- interstitial H near the a-Al2O3/a-InGa3Zn2O8 interface, depth of 1.3 Å in amorphous InGa3Zn2O8 from interface 2, 1 O neighbor(s) in charge state +1, 1 Ga and 1 In neighbor(s) in charge state -1: TASK (remark: one site in one model; one charge is only metastable; the glass itself may hold the carrier; not converged with the cell's size; its depth differs with its charge; the same calculation in HSE06 missed its lab check) (+1/-1) charge transition level above the VBM of amorphous InGa3Zn2O8 2.93 eV